According to LDA, As₂EuPd₂ (P4/mmm, #123) has a computed VBM–CBM gap of 0.00 eV.